Within r2SCAN, ScYS2 in No. 227 is found to have an ω_log (r2SCAN) of 15.5 meV, a λ_L (clean limit, r2SCAN) of 44 nm, a r2SCAN superconducting coherence length in the clean limit of 100 nm, a relative width of the superconducting gap distribution on the Fermi surface (r2SCAN functional) of 60 % and a twice the first moment of the Eliashberg function α²F(ω) in r2SCAN of 264 meV².
Sn3SrBa3Si in No. 38 was studied in r2SCAN, where its ω_log (r2SCAN) equals 9.3 meV and its λ⟨ω²⟩ equals 30 meV².
CaBeSi in P-6m2 was studied in r2SCAN, where its ω_log (r2SCAN) equals 29.7 meV, its λ_L (clean limit, r2SCAN) equals 69 nm, its r2SCAN superconducting coherence length in the clean limit equals 1036 nm, its relative width of the superconducting gap distribution on the Fermi surface (r2SCAN functional) equals 104 % and its twice the first moment of the Eliashberg function α²F(ω) in r2SCAN equals 595 meV².
Within r2SCAN, RuTc2Si2 in No. 139 is found to have an ω_log (r2SCAN) of 24.4 meV, a clean-limit London penetration depth of 55 nm, a r2SCAN superconducting coherence length in the clean limit of 141 nm, a relative width of the superconducting gap distribution on the Fermi surface (r2SCAN functional) of 87 % and a twice the first moment of the Eliashberg function α²F(ω) in r2SCAN of 405 meV².
Within r2SCAN, Zr4Ni3CuPb4 in P-43m is found to have an ω_log (r2SCAN) of 17.7 meV and a λ⟨ω²⟩ of 74 meV².
Within r2SCAN, Cu2PdNiSr4 in No. 187 is found to have an ω_log (r2SCAN) of 10.3 meV and a λ⟨ω²⟩ of 29 meV².
Al2Cu3La in No. 65 was studied in r2SCAN, where its ω_log (r2SCAN) equals 16.7 meV and its twice the first moment of the Eliashberg function α²F(ω) in r2SCAN equals 148 meV².
Within r2SCAN, Tl3Se2 in No. 166 is found to have an ω_log (r2SCAN) of 6.0 meV, a λ_L (clean limit, r2SCAN) of 74 nm, a r2SCAN superconducting coherence length in the clean limit of 177 nm, a relative width of the superconducting gap distribution on the Fermi surface (r2SCAN functional) of 54 % and a twice the first moment of the Eliashberg function α²F(ω) in r2SCAN of 53 meV².
PtCaNaH6 in No. 216 was studied in r2SCAN, where its ω_log (r2SCAN) equals 67.3 meV, its λ_L (clean limit, r2SCAN) equals 70 nm, its r2SCAN superconducting coherence length in the clean limit equals 437 nm, its relative width of the superconducting gap distribution on the Fermi surface (r2SCAN functional) equals 14 % and its twice the first moment of the Eliashberg function α²F(ω) in r2SCAN equals 6177 meV².
Within r2SCAN, PbRuZr6Se in No. 174 is found to have an ω_log (r2SCAN) of 13.9 meV, a λ_L (clean limit, r2SCAN) of 73 nm, a r2SCAN superconducting coherence length in the clean limit of 119 nm, a relative width of the superconducting gap distribution on the Fermi surface (r2SCAN functional) of 38 % and a twice the first moment of the Eliashberg function α²F(ω) in r2SCAN of 155 meV².
ZnCu2Ti in No. 225 was studied in r2SCAN, where its ω_log (r2SCAN) equals 15.2 meV and its twice the first moment of the Eliashberg function α²F(ω) in r2SCAN equals 91 meV².
Within r2SCAN, Li2MgB2 in P-6m2 is found to have an ω_log (r2SCAN) of 45.3 meV, a λ_L (clean limit, r2SCAN) of 46 nm, a r2SCAN superconducting coherence length in the clean limit of 454 nm, a relative width of the superconducting gap distribution on the Fermi surface (r2SCAN functional) of 256 % and a twice the first moment of the Eliashberg function α²F(ω) in r2SCAN of 1712 meV².
PdBiSe in No. 198 was studied in r2SCAN, where its ω_log (r2SCAN) equals 12.3 meV, its λ_L (clean limit, r2SCAN) equals 82 nm, its r2SCAN superconducting coherence length in the clean limit equals 1801 nm and its twice the first moment of the Eliashberg function α²F(ω) in r2SCAN equals 86 meV².
Th2CH3 in No. 164 was studied in r2SCAN, where its ω_log (r2SCAN) equals 22.1 meV, its clean-limit London penetration depth equals 66 nm, its r2SCAN superconducting coherence length in the clean limit equals 22 nm, its relative width of the superconducting gap distribution on the Fermi surface (r2SCAN functional) equals 26 % and its twice the first moment of the Eliashberg function α²F(ω) in r2SCAN equals 1533 meV².
PdLaSi3 in No. 107 was studied in r2SCAN, where its ω_log (r2SCAN) equals 19.2 meV, its λ_L (clean limit, r2SCAN) equals 49 nm, its r2SCAN superconducting coherence length in the clean limit equals 1831 nm and its twice the first moment of the Eliashberg function α²F(ω) in r2SCAN equals 253 meV².
CsCl-type FeTi was studied in r2SCAN, where its ω_log (r2SCAN) equals 28.7 meV and its λ⟨ω²⟩ equals 97 meV².
Al8CdAg in No. 156 was studied in r2SCAN, where its ω_log (r2SCAN) equals 21.3 meV, its λ_L (clean limit, r2SCAN) equals 30 nm, its r2SCAN superconducting coherence length in the clean limit equals 2067 nm and its twice the first moment of the Eliashberg function α²F(ω) in r2SCAN equals 307 meV².
Within r2SCAN, Ti4ON3 in No. 166 is found to have an ω_log (r2SCAN) of 23.6 meV, a clean-limit London penetration depth of 47 nm, a r2SCAN superconducting coherence length in the clean limit of 25 nm, a relative width of the superconducting gap distribution on the Fermi surface (r2SCAN functional) of 62 % and a twice the first moment of the Eliashberg function α²F(ω) in r2SCAN of 984 meV².
Within r2SCAN, IrCaSi2 in No. 63 is found to have an ω_log (r2SCAN) of 12.7 meV, a λ_L (clean limit, r2SCAN) of 48 nm, a r2SCAN superconducting coherence length in the clean limit of 168 nm, a relative width of the superconducting gap distribution on the Fermi surface (r2SCAN functional) of 69 % and a twice the first moment of the Eliashberg function α²F(ω) in r2SCAN of 321 meV².
IrLaSi2 in No. 63 was studied in r2SCAN, where its ω_log (r2SCAN) equals 16.6 meV, its λ_L (clean limit, r2SCAN) equals 54 nm, its r2SCAN superconducting coherence length in the clean limit equals 157 nm, its relative width of the superconducting gap distribution on the Fermi surface (r2SCAN functional) equals 36 % and its twice the first moment of the Eliashberg function α²F(ω) in r2SCAN equals 327 meV².
Within r2SCAN, Os4TcNb4Y in No. 123 is found to have an ω_log (r2SCAN) of 14.4 meV, a λ_L (clean limit, r2SCAN) of 62 nm, a r2SCAN superconducting coherence length in the clean limit of 185 nm, a relative width of the superconducting gap distribution on the Fermi surface (r2SCAN functional) of 107 % and a twice the first moment of the Eliashberg function α²F(ω) in r2SCAN of 162 meV².
Within r2SCAN, IrMo in No. 123 is found to have an ω_log (r2SCAN) of 19.4 meV, a λ_L (clean limit, r2SCAN) of 31 nm, a r2SCAN superconducting coherence length in the clean limit of 3120 nm, a twice the first moment of the Eliashberg function α²F(ω) in r2SCAN of 164 meV² and a thermodynamic critical field H_c at 0 K of 3 mT.
Within r2SCAN, PbSc3C in No. 221 is found to have an ω_log (r2SCAN) of 27.7 meV and a λ⟨ω²⟩ of 211 meV².
Th4C3N in Pm-3m was studied in r2SCAN, where its ω_log (r2SCAN) equals 27.5 meV, its λ_L (clean limit, r2SCAN) equals 70 nm, its r2SCAN superconducting coherence length in the clean limit equals 53 nm, its relative width of the superconducting gap distribution on the Fermi surface (r2SCAN functional) equals 35 % and its twice the first moment of the Eliashberg function α²F(ω) in r2SCAN equals 721 meV².